Computed values

gas-phase reaction between WOF4 and Si2H6 yielding the addition product W(SiH3O)(SiH3)F4 by transition-state theory with Eckart tunneling on ωB97M-V//ωB97X-D3(BJ) (ωB97X-V for some structures) (remark: not checked against measurements; may be far slower at low pressure) => log₁₀ of the rate coefficient in cm³ molecule⁻¹ s⁻¹ at 100 °C in the high-pressure limit -37.0, log₁₀ of the rate coefficient in cm³ molecule⁻¹ s⁻¹ at 200 °C in the high-pressure limit -32.2, log₁₀ of the rate coefficient in cm³ molecule⁻¹ s⁻¹ at 300 °C in the high-pressure limit -29.0, log₁₀ of the rate coefficient in cm³ molecule⁻¹ s⁻¹ at 400 °C in the high-pressure limit -26.8
Ga dangling bond (backed by three N) with Si in place of the Ga near the interface of SiO2 on GaN(1-100), within GaN, 0.6 Å from interface no. 1 by hybrid DFT (HSE06) (remark: one site in one model; this method missed its lab check) => a_iso (29Si, atom with the most spin, q = +1) -924.1 MHz